Simulation summary

alpha′-FeCo by DFT (PBEsol) -> net spin moment 2.3 μB per atom [experiment: saturation moment per atom 2.35 μB (CuZn type, 0 K, ordered state)]